First-principles data

[optB88-vdW] YTiO3 (space group R3c) (remark: doubtful: it includes the strain energy of another functional's geometry): E_mix (ref. Y2O3 and Ti2O3, both R-3c) = 23.99 meV per atom